1. SiC (space group P63mc, #186), wurtzite structure, in tension along [2-1-10], other stresses relaxed: r²SCAN volume strain εV in tension at ε = 30% 18.0 %, volume strain εV in tension at ε = 32.5% 18.5 %, volume strain εV in tension at ε = 35% 18.8 %